DFT results

| crystal | symmetry | system | theory | remark | result |
|---|---|---|---|---|---|
| Hf silicate Hf-O bond cleavage by HCl (Hf(OH)3-OSi(OH)3 cluster, water as solvent) | - | 3 further explicit waters, etchant at 1 mol/L, its parts already together, a path on which the metal first binds the new group | ωB97M-V/C-PCM//B3LYP-D4 | this method missed its lab check; the change with temperature is unreliable; rough, as its top isn't a saddle; the metal has fewer neighbors than in many solids, so may react far more easily than its film; the metal may hold too few waters; ωB97M-V's barriers on metals are below measured ones; forms with a further bridge, which can be much lower, were left out | log10 of the Eyring rate constant per bond (s⁻¹) at 80 °C and 1 M preassociated etchant 0.4 |
| copper dialuminide | I4/mcm, #140 | Ge at the Cu position, rich limits set by the pure elements or spontaneous vacancies, ignoring other compounds | RPBE on r²SCAN geometries | not checked against measurements | heat of solution of bulk germanium at the Cu-rich limit 1.02 eV; heat of solution of bulk germanium at the Al-rich limit 0.56 eV |
| amorphous SiOCN network in which 11% of the atoms are hydrogen (simulation cell Si40O40N18C10H14) | - | one CO molecule, at one cell's bottleneck, in a ring of 8 Si, 1 C, 2 N and 5 O atoms, centred 2.18 Å from the nearest atom of the undisturbed glass, closest contact C to H 2.36 Å, at the transition state | r²SCAN+rVV10 | the glass is a bond-switching model; for the intact gas, which may also react with the glass | highest harmonic frequency of the guest (host atoms fixed) 2160 cm⁻¹; guest harm. vib. freq. (2nd highest, glass fixed) 250 cm⁻¹; 3rd highest harmonic frequency of the guest (host atoms fixed) 200 cm⁻¹; 4th highest harmonic vibrational wavenumber of the guest in the rigid glass 190 cm⁻¹; 5th highest harmonic vibrational wavenumber of the guest in the rigid glass 170 cm⁻¹ |
| the gas-phase reaction SiCl2(PMe3) → SiCl2 + PMe3 | - | - | a collision-limit estimate on CCSD(T)//PBE0-D3(BJ) | not checked against measurements | log₁₀ of the upper-bound high-pressure-limit rate coefficient in s⁻¹ at 200 °C 7.1; log₁₀ of the upper-bound high-pressure-limit rate coefficient in s⁻¹ at 300 °C 9.0; log₁₀ of the upper-bound high-pressure-limit rate coefficient in s⁻¹ at 400 °C 10.3 |
| gaseous ZrI4 | - | name: zirconium tetraiodide | ωB97M-V//ωB97X-D3(BJ) | - | Zr-centred 4d character of the orbital holding the additional electron in the structurally relaxed anion 71 %; I-centred 5p character of the orbital holding the additional electron in the structurally relaxed anion 21 %; share of the attached electron's orbital in the relaxed anion not accounted for by the isolated atoms' occupied shells 8 %; r.m.s. radius of the attached electron's orbital in the geometry-optimised anion 1.9 Å |
| gaseous tetraisopropoxohafnium (Hf(OiPr)4) | - | C atom (bonded to H, O and 2 C; one of 4 alike), isolated molecule | HSE06 ΔSCF on r²SCAN+rVV10 geometries | its lab check passed, but lacked some of these elements | C 1s binding energy (referenced to the vacuum level, calibrated to one measured line) 291.84 eV; EB(C 1s) − EB(C 1s of C bonded to 4 H in gas-phase CH4) 1.00 eV |
| amorphous InGaZnO4 of low density (5.53 g/cm³) | - | O atom (bonded to 1 In, 2 Ga and 1 Zn; 3.12 Å from the defect) at interstitial H (charge -1; as H on metal; nearest metals In at 1.9 Å, In at 2.0 Å, Zn at 2.2 Å, Ga at 3.2 Å and Zn at 3.3 Å) | DFT (r2SCAN) | not checked against measurements; a learned potential made the glass; usually not the lowest form at this charge; without the cell's charged background, about 0.2 eV higher per unit of positive charge; with the core hole its sign may differ | initial-state O 1s core-level binding energy shift relative to the O average in the defect-free film 0.30 eV; initial-state contribution to the O 1s binding energy shift, referenced to the same atom with no defect present -0.09 eV |
| aqueous conversion of [Mn(NH3)5(H2O)]²⁺ (octahedral, sextet) to [Mn(NH3)5]²⁺ (trigonal bipyramidal, sextet) | - | balanced by liquid water | ωB97M-V/SMD//B3LYP-D4 with no outer waters | not checked against measurements | change in standard Gibbs free energy at 25 °C 9.4 kJ/mol |
| elementary step SiBr2N(CH3)2* + * → SiBrN(CH3)2* + Br* on tetragonal MoSi2(112) with Si termination | - | - | harmonic transition-state theory on RPBE//rev-vdW-DF2 | - | log10 of the forward rate coefficient in s⁻¹ at 200 °C 11.9; log10 of the forward rate coefficient in s⁻¹ at 300 °C 12.0; log10 of the forward rate coefficient in s⁻¹ at 400 °C 12.1; log10(k_rev/s⁻¹) at 300 °C, per site at unit coverages 7.9 |
| hafnium oxide | Pca2_1, #29 | Bi at the Hf position | DD-RSH-CAM | spin-orbit coupling matters here, and is left out; this method missed its lab check | E(1+/1-) - E_VBM 2.74 eV; E_CBM - E(1+/1-) 4.36 eV |
| NiCl2 (bulk) | R-3m | etch reaction NiCl2(s) + CF3COOH(g) → NiCl(CF3COO)(g) + HCl(g) | HSE06-D3(BJ)//r²SCAN+rVV10 | only r2SCAN+rVV10 has a lab check's verdict | overall reaction energy per atom removed 2.85 eV |
| B4 zinc oxide | - | Sc at the Zn position | r²SCAN with HSE06 band edges | a further charge may be stable; this method missed its lab check | maximum stable charge state, q_max 1 e; minimum stable charge state 0.00 e |
| substitution of NH2OH for H2O in aqueous [Hg(H2O)6]²⁺ to form [Hg(NH2OH)(H2O)5]²⁺ | - | ligand, in any protonation state: hydroxylamine | r²SCAN-D4/SMD//B3LYP-D4 with no outer waters | the same calculation in ωB97M-V/SMD missed its lab check; the method's mean absolute error on like measurements is 8.8 log units | log10 of the stability constant at 25 °C 6.6 |
| monoclinic zirconia | P2_1/c, #14 | Tc at the Zr position, in its lowest form at each charge | DD-r²SCAN | the supercell may bias an open shell's anisotropy; not checked against measurements | lowest eigenvalue of the elastic dipole tensor in charge state 0 (positive for lattice expansion) -9.7 eV; intermediate eigenvalue of the elastic dipole tensor in charge state 0 (positive for lattice expansion) -1.7 eV; highest principal component of the elastic dipole tensor, P_max (charge state 0, positive for expansion of the host) 2.4 eV |
| Zr(NMe2)4 adsorbed on fluorinated α-Al2O3(0001), with 15.3 bridging F per nm² | - | coverage 0.73 per nm², intact | r²SCAN+rVV10 | not checked against measurements | adsorbate binding energy Eb (more negative = stronger binding) -0.59 eV |
| Hf interstitial in a-TaN | - | relaxed from the largest voids, mean over sites | DFT (r2SCAN) | a learned potential made the glass | Bader charge of Hf at the transition state of the easiest hop 1.92 e; Bader atomic volume of Hf at the saddle point of the lowest-barrier jump 12.8 Å³; Hf magnetic moment at the saddle point of the easiest hop 0.0 μ_B; nearest-neighbour distance of Hf at the saddle point of the lowest-barrier hop 2.04 Å |